[HSE06] CuCrTa₂ (No. 225): DOS within ~0.2 eV of EF = 0.566 states/eV per atom, average band velocity magnitude at EF = 3.904 10⁵ m/s, Hill shear modulus = 56.21 GPa, E_VRH = 155.2 GPa, C11 = 289.4 GPa, C12 = 181.1 GPa